DFT results

crystal; symmetry; system; theory; remark; k_L (300 K, defect conc. 1e17 cm⁻³) [W/mK]; lattice component of the thermal conductivity at 300 K with 1 × 10¹⁸ defects per cm³ [W/mK]; κ_ph (T = 300 K, n_def = 1 × 10¹⁹ cm⁻³) [W/mK]; κ_latt(300 K) at a defect concentration of 1×10²⁰ cm⁻³ [W/mK]; κ_ph (T = 300 K, n_def = 1 × 10²¹ cm⁻³) [W/mK]
3C-SiC; No. 216; Ti interstitial, +4 charge state, excluding phonon scattering by free carriers; PBEsol (partly with r²SCAN force constants) + T-matrix and Boltzmann transport; "the same calculation in r2SCAN missed its lab check on dopants that give free carriers; the defect's scattering is probably a little low; may not be converged in the phonon mesh; from a small supercell, whose images affect the defect strongly"; 481; 469; 386; 209; 85.8